Hf7O16Zr in P1 was studied in r2SCAN+rVV10, where its cell volume per atom equals 11.1 Å³/atom.

Within DFT (r2SCAN), O14Rb3V5 in P31m is found to have a bulk modulus B_0 of 42 GPa.

Within r2SCAN+rVV10, Eu3Tl2 in P4/mbm is found to have a bulk modulus B_0 of 32 GPa.

Within DFT (r2SCAN), HgPd3 in I4/mmm is found to have a ρ_calc of 13.39 g/cc, a decomposition energy ΔE_d (compound minus competing phases) of -17 meV atom⁻¹, a cohesive energy of the solid of 3.36 eV/atom and a N(E_F) of 0.56 per eV per atom.

Within DFT (r2SCAN), the N3Ta2(111) surface in Ia-3 is found to have a work function φ of 3.89 eV.

Interstitial Li in 14H-SiC in P3m1 was studied in a hydrogen-like model (on r2SCAN's band mass) (remark: a hydrogen-like estimate), where its position of the defect's donor level below E_CBM equals 0.07 eV and its ionisation energy of the defect's deepest level with respect to the closer band edge equals 0.07 eV.

Within DFT (r2SCAN), La2Rh4Sb3 in Cmce is found to have a bulk modulus B_0 of 124 GPa.

HfN4Zr2 in Pnma was studied in DFT (r2SCAN), where its ρ_calc equals 8.47 g/cc, its decomposition energy ΔE_d (compound minus competing phases) equals 50 meV atom⁻¹ and its cohesive energy of the solid equals 7.05 eV/atom.

Within DFT (r2SCAN), the (101) surface of YMg10Ag2 in Fmmm is found to have a work function φ of 3.50 eV.

Au9Zn4 in I4/m was studied in DFT (r2SCAN), where its ΔE_f equals -0.16 eV/atom.

Co8LiZr3 in R3m was studied in DFT (r2SCAN), where its ρ_calc equals 7.72 g/cc, its decomposition energy ΔE_d (compound minus competing phases) equals 49 meV atom⁻¹, its cohesive energy of the solid equals 4.86 eV/atom and its N(E_F) equals 1.03 per eV per atom.

SnHPO3 in P21/c was studied in r2SCAN+rVV10, where its modulus of rigidity (G) equals 19 GPa and its Young's modulus E equals 44 GPa.